Simulation summary

Calculations on a bilayer of GaSe-type GaInS2 (S-In-Ga-S from the bottom) on GaSe in AbbA AbbA stacking (atomic planes listed from the bottom, A/B/C for anions, layers strained to share one in-plane unit cell) with optB86b-vdW (remark: not checked against measurements; sensitive to the choice of valence shells) yield an E − E(AbbA BccB) of 70.68 meV per unit cell and a spacing of the atomic planes bounding the van der Waals gap of 3.738 angstrom.
Calculations on a bilayer of GaSe-type Ga2SSe (S-Ga-Ga-Se from the bottom) on GaSe with its upper layer shifted 5/6 of the cell's long diagonal from AbbA AbbA stacking (sites lettered from the bottom, anions in capitals, strained to a common lattice, AbbA BccB is at 1/3) with r²SCAN+rVV10 (remark: not checked against measurements) yield an E − E(AbbA BccB) of 43.19 meV per unit cell, a spacing of the atomic planes bounding the van der Waals gap of 3.625 angstrom and a dipole potential step (upper vacuum relative to lower vacuum) of 229.2 mV.
With r²SCAN+rVV10, we obtain for a parallel bilayer of GaSe with its upper layer shifted 1/6 of the cell's long diagonal from AbbA AbbA stacking (at -4% biaxial strain, sites lettered from the bottom, anions in capitals, AbbA BccB is at 1/3) (remark: not checked against measurements) an E − E(AbbA BccB) of 33.94 meV per unit cell, a spacing of the atomic planes bounding the van der Waals gap of 3.685 angstrom and a dipole potential step (upper vacuum relative to lower vacuum) of -2.2 mV.